Calculated properties

the reaction AlI3* → AlI2* + I* on Al/Ni-terminated NiAl(110) precovered with 3.0 Me-amd per nm², 1.64 nm² cell, Me-amd: N,N'-dimethylacetamidinate; harmonic transition-state theory on r2SCAN+rVV10//rev-vdW-DF2 (remark: the same calculation in rev-vdW-DF2 missed its lab check on clean surfaces' barriers; any barrier to entering the layer is left out; no saddle, as the path falls straight to the products; may be too fast, as any rise to the separated fragments isn't counted); log10 of the reactive sticking coefficient at 300 °C, neglecting site blocking by the layer: 0.0
amorphous Ga-Zn-O with Ga:Zn = 5:1, O atom (bonded to 3 Ga; 1.56 Å from the defect) at an O vacancy holding two H (charge +2; as one H on metal and a hydroxyl; the missing O was bonded to 3 Ga; nearest metals Ga at 1.8 Å, Ga at 1.8 Å, Ga at 2.5 Å, Ga at 3.3 Å and Ga at 3.4 Å); DFT (r2SCAN) (remark: not checked against measurements; a learned potential made the glass; without the cell's charged background, about 0.2 eV higher per unit of positive charge; with the core hole its sign may differ); initial-state ΔBE(O 1s) vs. the O mean in the defect-free film: 0.52 eV; O 1s binding energy shift without final-state effects, relative to the same atom in the absence of the defect: 0.61 eV
bare α-Al2O3(1-102), C atom (bonded to O and 2 C; one of 2 alike) of intact adsorbed acetylacetone (enol), coverage 0.82 per nm²; PBEsol ΔSCF on r2SCAN+rVV10 geometries (remark: at best metastable, as a reacted form is lower; less sure, as electrons probably drifted into a level that the hole pulls down); BE(C 1s) relative to E_vac of the surface prior to adsorption (single-line experimental calibration): 293.09 eV
unsupported 6-cation-layer slab model of the rutile (P42/mnm) TiO2 (110) surface, 2×1 cell, bare, 2 Gd on Ti sites and 1 O vacancy per 38 Å² cell, dopants in the middle layers; one-shot HSE06 on r2SCAN+rVV10 orbitals and geometries (remark: not checked against measurements; the k-mesh can miss a band edge; 4f levels left out); ionization energy of the surface with the higher vacuum level: 8.50 eV; surface ionization potential on the side where the vacuum level lies lower: 7.77 eV
hydroxylated α-cristobalite SiO2(101) (single silanols, 4.9 OH/nm²), reaction O-W(NtBu)2(NMe2)* + H2 → O-WH(NtBu)2* + HNMe2 (co-reactant's ligand exchange; following O-H* + W(NtBu)2(NMe2)2 → O-W(NtBu)2(NMe2)* + HNMe2; the grafted W is bonded to one O of the surface), computational cell spanning 1.63 nm^2; transition-state theory on r2SCAN+rVV10 (remark: this method missed its lab check on barriers); log_10 r for barrier crossing from the gas phase (r in s⁻¹ per unoccupied site, p = 1 Torr, T = 100 °C): -14.2; log_10 r for barrier crossing from the gas phase (r in s⁻¹ per unoccupied site, p = 1 Torr, T = 200 °C): -10.4; log_10 r for barrier crossing from the gas phase (r in s⁻¹ per unoccupied site, p = 1 Torr, T = 300 °C): -8.0; log_10 r for barrier crossing from the gas phase (r in s⁻¹ per unoccupied site, p = 1 Torr, T = 400 °C): -6.3
unmodified tungsten (110), ordered monolayer of the carboxylic acid C7H5F9O2 (R-COOH → RCOO* + ½ H2, R = 1H,1H,2H,2H-perfluorohexyl), areal density 2.36 nm⁻², 1-molecule supercell; BEEF-vdW on rev-vdW-DF2 geometries (remark: not checked against measurements); φ (uncoated substrate): 5.06 eV
amorphous SrTiO3, reaction Sr-O + H2 → Sr-H + H-O of one molecule with one Sr-O bond, at one 2.48 Å bond picked as typical, with the attacked Sr bonded to 6 O, and the leaving O to 1 Ti and 3 Sr at angles of 99°, 110° and 149° to the bond; transition-state theory on r2SCAN+rVV10 (remark: not checked against measurements; a learned potential made the glass; other bonds change too; the search is unsure in glasses with a metal; reducing the cations instead may be far more favourable; the attacked bond doesn't fully break; no tunnelling or back reaction); log10 of the reaction rate constant k in s⁻¹ at 400 °C, starting from the molecular precursor state beside the bond: 2.5; log₁₀ k_eff (effective rate per bond in s⁻¹, equilibrium with 1 bar gas, 400 °C): -8.6; log10 of the reaction rate constant k in s⁻¹ at 900 °C, starting from the molecular precursor state beside the bond: 6.8; log₁₀ k_eff (effective rate per bond in s⁻¹, equilibrium with 1 bar gas, 900 °C): -2.1
monoclinic ZrO2 (P21/c), Hf on Zr's site next to Ti on Zr's site, charge -1, spin 1/2, about C1 symmetry, nucleus: Ti with 7 O at 2.03 to 2.34 Å, part of the defect and with the most spin; PBEsol on HSE06 geometries (remark: transition-metal guests' couplings missed their lab check; the orbital term is left out, and may be large); ⁴⁷Ti anisotropic hyperfine coupling b (A∥ = a + 2b): 14.0 MHz